Calculated properties

We ran mBEEF on Si-site Ga (Ga_Si) in Co2Pt2SiGe (space group P4mm, tetragonal) (1-in-4 replacement) and found that its density of states within about 0.4 eV of the Fermi level is 0.445 states/eV per atom, its spin polarisation near the Fermi level is -54.91 %, its net spin moment of the cell is 8.16 μB and its largest spin moment on one atom is 1.468 μB. We ran WC on O-site F (F_O) (site 2 of 6) in ZrHf5N4O6 (space group Cm, monoclinic) (8.33% F doping) (remark: doubtful) and found that its net spin moment of the cell is 0.118 μB and its largest spin moment on one atom is 0.033 μB. We ran DFT-r2SCAN on CdCs2GeSO3 (space group P1, triclinic) and found that its mean electron mass is 0.37 electron masses. When Ta3Te2 (space group I4/mmm, tetragonal) is calculated with r2SCAN+rVV10, the density of states within about 0.2 eV of the Fermi level is 0.458 states/eV per atom. We ran DFT-r2SCAN on Ti5C4O (space group Immm, orthorhombic) and found that its volume is 10 Å³ per atom. When the (110) GaZnPdRh surface (space group P4mm, tetragonal) (8.6 Å thick film) is calculated with DFT-HSE06 (remark: doubtful: it includes the strain energy of another functional's geometry), the surface energy is 1.4 J/m². We ran DFT-r2SCAN on the (010) Al3Mn2Si2 surface (space group Cm, monoclinic) (7.5 Å thick film) (remark: doubtful) and found that its net moment is 0.2 μB per atom. We ran DFT-PBEsol on IrBaAs2 (space group Cmcm, orthorhombic) (remark: without LO-TO splitting) and found that its top optical phonon is 230 cm⁻¹.